Simulation summary

- Ti(CH3NCH2)(N(CH3)2)Cl2 adsorbed on Al-terminated γ-TiAl(110): r2SCAN+rVV10//rev-vdW-DF2 (remark: the same calculation in rev-vdW-DF2 missed its lab check; the slab's lower magnetic state isn't used) formation energy with Ti(s), CH4(g), NH3(g), HCl(g) and H2(g) as reference species -1.58 eV
- zinc-blende InP (F-43m), F on P's site, neutral, F relaxed off the site, like an interstitial beside a vacancy, 1e20 defects/cm³: HSE06 (partly with r2SCAN force constants) + T-matrix and Boltzmann transport (remark: the same calculation in r2SCAN missed its lab check; rough, as an atom is too loosely held to be harmonic) relative decrease in lattice thermal conductivity κL at 300 K 76 %, defect contribution to the thermal resistivity at 300 K 45 m K/kW
- cubic SrTiO3 (Pm-3m), Ru on Ti's site: HSE06 nearest-neighbour Ru–O distance, charge state -2 2.03 Å, displacement of Ru from the lattice site in charge state -2 0.00 Å
- otherwise H-covered 4H-SiC(0001), reaction NH2* → NH2(g) (desorption of a radical) at a surface Si atom, a neighbouring Si bears H, 0.98 nm² cell: RPBE//r2SCAN+rVV10 (remark: not checked against measurements) energy cost of desorption 4.02 eV
- interstitial H near the interfaces of ZrO2 over SiO2 on Si(001), 1.7 Å into the amorphous SiO2 from interface 1, the upper (001) face of Si against SiO2, bonded to 1 O at charge +1, bonded to 1 Si at charge -1: HSE06 (remark: one site in one model) net spin moment, q = +1 0.00 Bohr magnetons, distance from the H atom to its nearest bonded neighbor, O, in the +1 charge state 0.994 Å, Q(H) from IAO analysis, charge state +1 0.39 e
- clean Cu(100), ordered monolayer of the phosphonic acid C18H39O3P (R-PO(OH)2 → RPO3H* + ½ H2, R = octadecyl), 4.51 molecules per nm², 2 per cell: rev-vdW-DF2 (remark: this kind of calculation missed its lab check; such changes were mostly too negative) ΔΦ -0.85 eV
- 3C-SiC (space group F-43m) with 1.56% of the Si atoms replaced by P (7.6×10²⁰ cm⁻³), periodic array of neutral dopants, at the undoped r2SCAN lattice, no spin-orbit coupling: LAK on r2SCAN geometries (remark: not checked against measurements) Fermi level position with respect to the conduction band edge (EF − Ec) 0.404 eV
- the aqueous conversion of [Zn(NH3)(H2O)5]²⁺ (octahedral, singlet) to [Zn(NH3)(H2O)4]²⁺ (trigonal bipyramidal, singlet), balanced by liquid water: LC-ωPBE-D3(BJ)/SMD//B3LYP-D4 with no outer waters (remark: not checked against measurements) standard Gibbs energy change at 25 °C 2.1 kJ mol⁻¹